DFT results

## SnH₃BCl₅NSi [P2₁/m]
r²SCAN+D3(BJ) results
density ρ: 2.293 g cm⁻³
⟨d_NN⟩: 1.745 Å
lattice constant a: 7.720 Å
b: 7.000 Å
c-axis length: 9.434 Å
angle β between the conventional lattice vectors a and c: 91.66 °

## Co₄ZnIn₃ [P4/mmm]
r2SCAN results
density ρ: 9.667 g cm⁻³
⟨d_NN⟩: 2.602 Å
lattice constant a: 3.038 Å
c-axis length: 12.01 Å
average In-site bond length (8 nearest neighbors): 2.658 Å

## Mn2Ni4SiGe [P4/mmm]
PBEsol results
density ρ: 8.148 g cm⁻³
⟨d_NN⟩: 2.449 Å
average Ni-site bond length (14 nearest neighbors): 2.632 Å

## Sr4Ga2Ge2BiAs [Pm]
PBEsol results
density ρ: 5.028 g cm⁻³
⟨d_NN⟩: 2.735 Å
lattice constant a: 7.688 Å
b: 4.253 Å
c-axis length: 9.650 Å
angle β between the conventional lattice vectors a and c: 105.8 °

## wurtzite zinc telluride
PBEsol results
density ρ: 5.731 g cm⁻³
⟨d_NN⟩: 2.627 Å
lattice constant a: 4.281 Å
c-axis length: 7.046 Å
average Zn-site bond length (4 nearest neighbors): 2.628 Å
measured: a = 4.31, c = 7.09 Å (wurtzite, 298 K); ZnTe (F-43m): density = 5.51 g/cm³ (300 K)

## carbon suboxide [Cmce]
r²SCAN+D3(BJ) results
density ρ: 1.583 g cm⁻³
⟨d_NN⟩: 1.189 Å
lattice constant a: 5.850 Å
b: 4.943 Å
c-axis length: 9.874 Å
average distance from the O site to its first coordination shell: 1.169 Å

## Al₆N₂P₃Sb [Pm]
r2SCAN results
density ρ: 3.208 g cm⁻³
⟨d_NN⟩: 2.128 Å
lattice constant a: 5.133 Å
b: 3.620 Å
c-axis length: 11.27 Å
angle β between the conventional lattice vectors a and c: 90.20 °

## Cu₂HfTe₃ [Imm2]
r2SCAN results
density ρ: 6.674 g cm⁻³
⟨d_NN⟩: 2.613 Å
lattice constant a: 4.357 Å
b: 12.78 Å
c-axis length: 6.151 Å
average Hf-site bond length (4 nearest neighbors): 2.752 Å